Simulation summary

## Pu2MnRb2Se6 (C2/m)
r²SCAN+rVV10 results
mean Bader basin volume (Rb): 29.2 Å³
mean Bader basin volume (Mn): 12.7 Å³
mean Bader basin volume (Pu): 20.1 Å³
mean Bader basin volume (Se): 36.6 Å³

## Ga3Rh4La2 (Cmce)
r2SCAN meta-GGA results
electrons per atom (filled shells, La 5d): 2.1
band centre from the Fermi level (filled shells, La 5d): -2.81 eV
electrons per atom (filled shells, La 4f): 0.2
band centre from the Fermi level (filled shells, La 4f): -1.91 eV
electrons per atom (filled shells, Rh 4d): 8.4
band centre from the Fermi level (filled shells, Rh 4d): -2.37 eV

## TcRbCsI6 (P312)
r²SCAN+rVV10 results
electron density of states mass: 11 m_e
effective density of conduction states at 300 K: 8.7e+20 per cm³
distance to the next conduction band of its spin: 0.00 eV
hole mass: 29 m_e
hole density of states mass: 17 m_e
effective density of valence states at 300 K: 1.8e+21 per cm³

## V2CS2 (R-3m)
r²SCAN+rVV10 results
wavelength (dip in reflectance): 460 nm
reflectance (dip in reflectance): 40 %

## UScCsSe5 (Cmcm)
r²SCAN+rVV10 results
net magnetic moment: 0.0 μB per atom

## HoTeI (Pmmn)
r²SCAN+rVV10 results
formation energy: -1.6 eV per atom

## Al3Ga2Mg (C2/m)
r2SCAN meta-GGA results
nearest neighbours (Ga–Al): 2.66 Å
nearest neighbours (Mg–Ga): 2.87 Å

## Mg2Zn3 (Cmce)
r2SCAN meta-GGA results
bulk modulus: 64 GPa